r2SCAN on HSE06 geometries predicts that the point defect Hg$_{C}$ in C [Fd-3m] (+1 charge state, S = 3/2, nearly tetrahedral (Td) symmetry) has a spin population summed over all C atoms of 2.64 electrons and a spin population summed over all Hg atoms of 0.36 electrons. PBEsol on HSE06 geometries gives the point defect Ru$_{Si}$ in 3C-SiC (3C, charge +1, S = 1/2, approx. D$_{2d}$ symmetry) a spin population summed over all C atoms of 0.28 electrons, a spin population summed over all Ru atoms of 0.55 electrons and a spin population summed over all Si atoms of 0.17 electrons. DD-PBE0 on HSE06 geometries gives the (C$_{O}$ + Zr$_{Hf}$) complex in m-HfO$_{2}$ (charge state +1, total spin 1/2, O site with CN = 3 (avg. O–Hf 2.08 Å), point group ≈ C1) a spin population summed over all C atoms of 0.71 electrons, a spin population summed over all Hf atoms of 0.04 electrons, a spin population summed over all O atoms of 0.22 electrons and a spin population summed over all Zr atoms of 0.03 electrons. r2SCAN on HSE06 geometries gives the (C$_{Ge}$ + V$_{Ge}$) complex in Ge (lattice parameters fixed at measured values, defect charge -1, total spin 1/2, approximate point group Cs) (remark: sensitive to the k-mesh) a spin population summed over all C atoms of 0.58 electrons and a spin population summed over all Ge atoms of 0.42 electrons.